DFT results

Formula & Space group & Method & Result \\
\hline
FeNiCuKrS$_{4}$ & P2$_{1}$/c, #14 & r²SCAN+rVV10 & largest atom-resolved magnetic moment 3.23 Bohr magnetons; magnetisation μ$_{0M}$ 0.00 T; absolute spin polarisation at the Fermi level 0.00 %; energy by which FM order is favored over the best competing order -133 meV per magnetic atom \\
PdBiLaS$_{5}$ & Pmmn, #59 & r²SCAN+rVV10 & largest atom-resolved magnetic moment 0.72 Bohr magnetons; magnetisation μ$_{0M}$ 0.00 T; energy by which FM order is favored over the best competing order -20 meV per magnetic atom \\
Fe$_{2}$V$_{5}$Si & Pn$\bar{3}$m, #224 & DFT (r2SCAN) & largest atom-resolved magnetic moment 1.90 Bohr magnetons; magnetisation μ$_{0M}$ 0.34 T; absolute spin polarisation at the Fermi level 21 % \\
Mn$_{3}$Na$_{2}$SiO$_{6}$ & P$\bar{3}$1m, #162 & r²SCAN+U & largest atom-resolved magnetic moment 3.84 Bohr magnetons; magnetisation μ$_{0M}$ 0.00 T; energy by which FM order is favored over the best competing order -256 meV per magnetic atom \\